When the reaction O-VOCl2* + NH3 → O-VOCl(NH2)* + HCl (co-reactant's ligand exchange; following O-H* + VOCl3 → O-VOCl2* + HCl; the grafted V is bonded to one O of the surface) on α-cristobalite SiO2(101) with single silanols (one OH per surface Si) at 4.9 per nm² (1.63 nm² simulation cell) is calculated with r²SCAN+rVV10, the ΔZPE‡ (transition state minus adsorbed state) is -0.28 eV, the zero-point correction to ETS, with the separated reactants as the zero of energy is -0.13 eV, the ZPE shift of the initial-state adsorption energy (before reaction) is 0.15 eV and the ΔE_ZPE of the overall reaction, from separated reactants to separated products is -0.08 eV.
When an O atom (neighbours Zn at 1.93 Å (which has 4 O), Zn at 1.97 Å (4 O), Zn at 1.98 Å (4 O), Zn at 2.40 Å (4 O); 2.7 Å from the defect) at an O vacancy holding one H (charge +1; as H on metal; the missing O was bonded to 4 Zn; nearest metals Zn at 1.9 Å, Zn at 2.0 Å, Zn at 2.0 Å, Zn at 3.0 Å and Zn at 3.5 Å) in amorphous InZnO_x (In/Zn = 1/3) is calculated with DFT-r2SCAN (remark: not checked against measurements; a learned potential made the glass; without the cell's charged background, about 0.2 eV higher per unit of positive charge; with the core hole its sign may differ), the initial-state ΔBE(O 1s) vs. the O mean in the defect-free film is 0.24 eV and the initial-state oxygen 1s core-electron binding energy minus that of the same atom without the defect is 0.49 eV.
When an F atom (bonded to Si and Ge of the surface) of reacted XeF2 (split into Xe (with no bond to the surface), F (on Ge and Si) and F (on Si)) on (2×1)-reconstructed Si0.5Ge0.5(100) with each dimer atom capped by a single Cl (at a coverage of 0.82/nm²) is calculated with PBEsol ΔSCF on r²SCAN+rVV10 geometries (remark: not checked against measurements; one random arrangement of the alloy; other products may be lower), the F 1s binding energy shift relative to F bonded to Xe in gas-phase XeF2 is 0.27 eV.
When the product complex of the gas-phase ligand exchange GeH4 + Al(N(CH3)2)3 → GeH3N(CH3)2 + AlH(N(CH3)2)2 (singlet) is calculated with PBE0-D3(BJ)//ωB97X-D3(BJ) (remark: not checked against measurements), the enthalpy relative to the separated reactants at 298 K is -27.8 kJ mol⁻¹.
We ran LAK on r²SCAN geometries on an In atom (with a share of the trapped electrons; neighbours O at 2.06, 2.15 and 2.33 Å; nearest metal Zn at 2.61 Å; 5.18 Å from the defect) at interstitial H (charge -1; as a hydroxyl; nearest metals Zn at 2.3 Å, Zn at 2.3 Å, Zn at 2.5 Å, Zn at 2.5 Å and In at 2.6 Å) in amorphous In-Zn oxide (In:Zn = 1:5) (remark: such values missed their lab check, which had only other elements; a learned potential made the glass; it may ionize in a larger cell; metals trap two of the electrons, and in HSE06 such forms are almost never as stable as charge +1) and found that its ¹¹⁵In quadrupole coupling C_Q (eQV_zz/h) is -384 MHz and its η (EFG) is 0.56.
We ran r²SCAN on r²SCAN+rVV10 geometries on reacted SF6 (split into F3S (with no bond to the surface) and 3 × F (on Al)) on bare Al(111) (coverage 0.91 per nm²) (remark: other products may be lower) and found that its adsorbate-modified work function is 5.24 eV.
When the complex formed by Hf-site W and O-site C in monoclinic HfO2 (minimum-energy configuration at every charge state) is calculated with DD-r²SCAN (remark: the supercell may bias an open shell's anisotropy; not checked against measurements), the change in formation energy per unit tensile biaxial strain in the (001) plane for charge state -1 with the Fermi level at the valence band maximum is 18 meV/% and the slope of defect formation energy vs. tensile strain, uniaxial stress along [100], charge -1, Fermi level at the valence band edge is -58 meV/%.
We ran r²SCAN on r²SCAN+rVV10 geometries on an N atom (bonded to 2 O and La of the surface) of reacted NF3 (split into NO (with O from the slab, on La and O) and 3 × F (on La)) on La2O3(0001) (hexagonal phase, clean surface) (at a coverage of 0.83/nm²) (remark: other products may be lower) and found that its Bader charge on N in the ground state is 0.52 e.
When P diffusion along the coincidence interface of Cu(111) with Si-terminated 3C-SiC(111) (matched at 13:9 surface cells, rotated by 13.9°, SiC strained by -1.4% and -1.4%) is calculated with DFT-r2SCAN (remark: this method missed its lab check; an idealized interface; may depend on the cell's width), the Em^[-101] (P interstitial/interstitialcy) is 0.73 eV and the Em^[1-21] (P interstitial/interstitialcy) is 0.73 eV.
When a vacuum-separated ZrO2 (101) slab containing 8 cation planes and constructed from the non-centrosymmetric orthorhombic structure (space group Pca2_1) (polar axis [001], NH3-covered surfaces (3 NH3/37 Å² each)) is calculated with one-shot HSE06 on r²SCAN+rVV10 orbitals and geometries (remark: not checked against measurements; includes the effect of the field from its faces' net charge; the bare film is only metastable; it may have no barrier to the lower form; only metastable), the ΔE_ads per NH3 vs. the bare slab (exothermic if negative) is -0.863 eV.
When the complex formed by a C monovacancy and Si-site P in 3C-SiC (3C polytype, charge 0, spin 1/2, about Cs symmetry, nucleus: Si with 3 C at 1.88 to 1.98 Å, 3.03 Å from the atom with the most spin, mean of 2 alike) is calculated with PBEsol on HSE06 geometries (remark: another electronic state than HSE06's), the spin density integrated over the atom's Voronoi cell is 0.029 electrons.
When HfS2 (hafnium sulfide) (P-3m1) (1T, tension along [2-1-10], other stresses relaxed) is calculated with rev-vdW-DF2, the true tensile stress σ at ε = 1% is 1.32 GPa, the true tensile stress σ at ε = 2.5% is 3.17 GPa, the true tensile stress σ at ε = 5% is 5.95 GPa, the true tensile stress σ at ε = 7.5% is 8.39 GPa, the true tensile stress σ at ε = 10% is 10.5 GPa and the true tensile stress σ at ε = 12.5% is 12.5 GPa.
When an O atom (bonded to 1 In and 2 Ga; 1.94 Å from the defect) at interstitial H (charge -1; as a hydroxyl; nearest metals Zn at 2.6 Å, Ga at 2.7 Å, In at 2.7 Å, In at 2.7 Å and Zn at 3.1 Å) in amorphous In-Ga-Zn-O (In:Ga:Zn = 2:1:1) is calculated with DFT-r2SCAN (remark: not checked against measurements; a learned potential made the glass; it may ionize in a larger cell; metals trap two of the electrons, and in HSE06 such forms are almost never as stable as charge +1; without the cell's charged background, about 0.2 eV higher per unit of positive charge; with the core hole its sign may differ), the initial-state ΔBE(O 1s) vs. the O mean in the defect-free film is 0.08 eV and the initial-state oxygen 1s core-electron binding energy minus that of the same atom without the defect is 0.33 eV.
We ran HSE06 ΔSCF on r²SCAN geometries on an O atom (of a hydroxyl; neighbours Ga at 2.02 Å (which has 5 O), Ga at 2.04 Å (5 O); H at 0.967 Å; 0.97 Å from the defect) at interstitial H (charge -1; as a hydroxyl; nearest metals Ga at 2.4 Å, Ga at 2.5 Å, Ga at 2.9 Å, Ga at 3.0 Å and Ga at 3.2 Å) in amorphous Ga-Zn oxide (Ga:Zn = 5:1) (remark: a learned potential made the glass; metals trap two of the electrons; includes a lasting rearrangement of the glass; without the cell's charged background, about 0.2 eV higher per unit of positive charge) and found that its O 1s core-level binding energy shift relative to the O average in the defect-free film is 0.40 eV.
We ran HSE06-D3//r²SCAN+rVV10 on OH adsorbed on chlorinated α-Al2O3(0001), with 5.1 terminal Cl and 5.1 bridging OH per nm² (adsorbed as the whole molecule, 0.73 per square nanometre) (remark: not checked against measurements) and found that its adsorption energy, defined as E(adsorbate/surface) − E(surface) − E(free adsorbate) is -1.13 eV.
We ran DFT-r2SCAN on wurtzite CdS (P6₃mc) with an Ga-for-Cd substitution of 6.25%, 1.2×10²¹ per cm³ (neutral dopants in a periodic supercell, lattice constants fixed at the undoped r2SCAN+rVV10 values, without SOC) (remark: not checked against measurements) and found that its spectral weight of the unfolded band at the Fermi surface is 70 %, its Ga-projected weight of the band at EF is 19 % and its band weight on replaced host atom (undoped, at FS) is 2.9 %.